DFT results

Compound, Case, Method, Remark, Zn 2p3/2 binding energy shift relative to the substrate peak [eV]
hydroxylated wz-ZnO(0001) (5.6 μ-OH nm⁻²), "surface Zn atom (bonded to 3 O, and to O of the adsorbate; 1.4 Å below the adsorbate-free surface's top heavy atom) beside the adsorbed product of the step O-SnMe(NMe2)2* + H2O → O-SnMe(NMe2)(OH)* + HNMe2 (earlier: SnMe(NMe2)3 binds at O-H and loses NMe2 as HNMe2), coverage 0.92 per nm²", PBEsol ΔSCF on r2SCAN+rVV10 geometries, "its lab check passed, but had no case like this; the slab has an unscreened polarization field; the slab's own field lowers the top's lines by roughly 0.2 eV against the substrate's; the product may have lower forms", 0.05